Calculated properties

r²SCAN+rVV10 run on In2Al4PAs5 (Cm), Si substituting for As (site 3 of 5), 1 in 15 finished: calculated largest energy gap near the Fermi level = 1.318 eV, calculated energy separation between the highest filled and lowest empty states = 0.000 eV
HISS run on rhombohedral BaNi₃ (112̄0) surface (R3̄m, No. 166), film thickness 8.1 Å (remark: doubtful: the cells may be in different spin or electronic states, so their differences needn't come from the stated change) finished: work function = 2.75 eV
GGA-PBEsol run on TbCuSi (P63/mmc), neutral Cu vacancy, 24-atom cell finished: D(E) averaged from about 0.4 eV below to about 0.4 eV above E_F = 2.399 states/eV per atom, spin polarisation in the vicinity of the Fermi level = -80.56 %, total magnetization of the cell = 48.59 μ_B, maximum site-projected spin moment = 5.950 μ_B
SevenNet-0 (machine-learned potential) run on tetragonal CrGaMn₂ (P4/mmm, No. 123) (remark: doubtful: it relaxed to a cell whose proportions differ from the given one's by over 8%) finished: VRH shear modulus G = 62.00 GPa, Young's modulus (Voigt–Reuss–Hill average) = 170.4 GPa, C11 = 302.4 GPa, C12 = 212.4 GPa, C13 = 198.9 GPa, C33 = 239.6 GPa
r²SCAN run on orthorhombic Ni₅P₂Sr (100) surface (Immm, No. 71), film thickness 9.1 Å finished: mean nearest-neighbour distance = 2.300 Å, z_max − z_min of the slab's atomic positions = 7.990 Å, shortest interatomic distance d_min = 2.139 Å
r²SCAN run on tetragonal MgSe₂Zn (110) surface (I4̄2d, No. 122), film thickness 8.2 Å finished: surface energy = 0.47 J/m^2
MGGAC run on tetragonal CuMoZr₂ (P4/mmm, No. 123) finished: D(E) averaged from about 0.2 eV below to about 0.2 eV above E_F = 0.858 states/eV per atom, ⟨v_F⟩ = 3.712 10⁵ m/s
PBEsol+D3(BJ) run on tetragonal CeClTe (100) surface (P4/nmm, No. 129), film thickness 6.6 Å (remark: doubtful) finished: work function = 4.23 eV
DFT-LDA run on rhombohedral Sb₃Te₂ (112̄0) surface (R3̄m, No. 166), film thickness 10.5 Å finished: work function = 4.89 eV
r²SCAN run on K2MgGeSe4 (I-42m), (001) surface, 10.0 Å film finished: VBM depth below vacuum = 5.33 eV
HSE12s run on MgRh₂Zn₂, (100)-oriented slab, ≈14-Å-thick layer, indices in the ordered crystal's lattice basis finished: work function = 4.11 eV
GGA-PBEsol run on orthorhombic Al₅CuTi₆ (Cmmm, No. 65) finished: D(E) averaged from about 0.4 eV below to about 0.4 eV above E_F = 0.908 states/eV per atom
PBEsol+DMFT run on tetragonal Co₄Fe₃Ni (P4̄m2, No. 115) finished: largest local d moment surviving at long times in the paramagnet = 1.747 μ_B, max. instantaneous d moment = 2.349 μ_B
HISS run on hexagonal SSeTlY (112̄0) surface (P6₃mc, No. 186), film thickness 6.0 Å (remark: doubtful: it includes the strain energy of another functional's geometry) finished: surface energy = 0.66 J/m^2
HSE run on rhombohedral Al4C3 (R-3m), Mn substituting for Al (site 2 of 2), 1 in 16 (remark: doubtful: it includes the strain energy of another functional's geometry) finished: substitution energy = 1.77 eV
DD-r²SCANH run on spinel cadmium indate finished: calculated largest energy gap near the Fermi level = 3.398 eV, calculated energy separation between the highest filled and lowest empty states = 3.398 eV
BEEF-vdW run on orthorhombic La₂NTe (Cccm, No. 66), Se-for-Te substitution, substituted fraction x = 1/8 finished: D(E) averaged from about 0.4 eV below to about 0.4 eV above E_F = 0.548 states/eV per atom
HSE06+D3(BJ) run on Ta3MoS7Se (R3m), neutral Se-on-Ta antisite (site 3 of 3), 36-atom cell, from the pure elements (remark: doubtful: it includes the strain energy of another functional's geometry) finished: E_form = 4.66 eV
optB86b-vdW run on 1T-tantalum disulfide, Y-for-Ta substitution, substituted fraction x = 1/9 (remark: doubtful: it includes the strain energy of another functional's geometry) finished: substitution energy = -1.31 eV
DFT-LDA run on Co₂Ir₂Ru, (0001)-oriented slab, thickness ≈ 10 Å, indices referred to the ordered cell, Ag substituted for the outermost Ir finished: calculated energy band gap = 0.00 eV
r²SCAN+D4 run on monoclinic Ag₂Al₇CaSr₂ (C2/m, No. 12), neutral Al vacancy (site 1 of 3), 36-atom cell, μ_i = μ_i(pure element) (remark: doubtful: it includes the strain energy of another functional's geometry) finished: E_form = 1.50 eV
HSE run on rhombohedral Ga₂SeY₂ (R3̄m, No. 166) finished: calculated energy band gap = 0.00 eV
GGA-PBEsol run on Cu2InAlTe4 (I-4), Ge substituting for In, 1 in 5 finished: substitution energy = 1.11 eV
r²SCAN run on trigonal Ba₃NiO₉Sb₂ (P3̄m1, No. 164), neutral Sb vacancy, 30-atom cell, μ_i = μ_i(pure element) (remark: doubtful: the run may have ended in a false, metastable or unconverged electronic or spin state) finished: E_form = 9.03 eV
HSE06+D3(BJ) run on monoclinic MoNbS₂Se₂ (C2/m, No. 12), 2D sheet, 1-layer-thick film (remark: doubtful: it includes the strain energy of another functional's geometry) finished: E_form = -0.83 eV atom⁻¹
r²SCAN run on rhombohedral In₂N₃Ti₅ (R3̄m, No. 166), Pb-for-In substitution, substituted fraction x = 1/8 finished: substitution energy = 0.80 eV
GGA-PBEsol run on trigonal Mg₃ScZn₈ (P3m1, No. 156), neutral Mg on the Zn site (site 2 of 4), 36-atom cell, μ_i = μ_i(pure element) finished: E_form = 0.66 eV
GGA-PBEsol run on CsCl-type InPd, vanadium-for-In substitution, substituted fraction x = 1/16 (remark: doubtful) finished: substitution energy = 1.26 eV
MACE-MPA-0 (machine-learned potential) run on hexagonal copper germanide (Cu₃Ge) (P6₃/mmc, No. 194), (0001) surface plane, film thickness 12.5 Å finished: surface energy = 0.89 J/m^2
r²SCAN run on monoclinic CuIn₅Pd₆ (C2/m, No. 12) finished: cell length a = 7.898 Å, b = 13.70 Å, lattice parameter c = 4.537 Å
GGA-PBEsol run on rhombohedral HgMg₃Se₃Te (R3m, No. 160) finished: E_form = -0.86 eV atom⁻¹
GGA-PBEsol run on tetragonal CuNiRu₂ (P4/mmm, No. 123), Li-for-Cu substitution, substituted fraction x = 1/9 finished: substitution energy = -0.03 eV